Calculated properties

Crystal & Symmetry & System & experiment & Functional & Calculated VBM–CBM gap [eV] \\
\hline
O5Ta2 & Cmmm & uniaxially strained by +1.5% along [001] & unstrained O5Ta2 (phase not stated): band gap 4.2 eV (300 K) & MS2 & 2.2 \\
Cd4HgSe5 & Imm2 & - & - & HSE06@PBE & 1.0 \\
C2GeSi3 & P3m1 & external pressure of 4 GPa & - & DFT-LDA & 0.0 \\
TiSiO4 & P63mc & - & - & GGA-PBE & 4.1 \\